According to GGA-PBEsol, the point defect Al_Ga in Ba2 Ga6 Pd1 Pt1 [R-3m, No. 166] (substitution level 1/18) has a density of states within about 0.4 eV of the Fermi level of 0.293 states/eV per atom.